Simulation summary

| Crystal | Symmetry | System | Theory | Remark | Surface energy [J/m²] |
|---|---|---|---|---|---|
| TaMo3 | P4/nmm | (118) surface | r2SCAN | - | 3.24 |
| Pd5Ag3Au4 | P-4m2 | (001) surface | r2SCAN | - | 1.32 |
| AgTe4 | R-3m | (01-18) surface | r2SCAN+rVV10 | - | 0.40 |
| Ru2HfGa(331) surface | Fm-3m, #225 | - | r2SCAN | - | 2.37 |
| HgCd3In2As2S4(110) surface | Pmn21, #31 | - | r2SCAN | - | 0.54 |
| VO | Pmmn | (201) surface | r2SCAN | - | 1.91 |
| LuBN2(100) surface | P21, #4 | - | r2SCAN | - | 1.29 |
| SrMg2O3(001) surface | Immm, #71 | - | r2SCAN | - | 1.17 |
| MgTa2N3 | P63/mcm | (11-21) surface | r2SCAN | - | 2.64 |
| K2RuSnH6(111) surface | Fm-3m, #225 | - | r2SCAN | - | 0.19 |
| NiSnO3 (nickel stannate) | R3c, #161 | (11-26) surface | r2SCAN+U | may be polar | 1.89 |
| KMoOCl2F3(101) surface | P-1, #2 | - | r2SCAN+rVV10 | - | 0.19 |